DFT results

PBEsol on HSE06 geometries predicts that substitutional Ga next to substitutional Ga in diamond cubic Si (charge -1, spin 1/2, about D3d symmetry, nucleus: Ga with 3 Si at 2.38 Å and 1 Ga at 2.59 Å, part of the defect and with the most spin, mean of 2 alike) has an atomic spin population (Voronoi partitioning) of 0.197 electrons.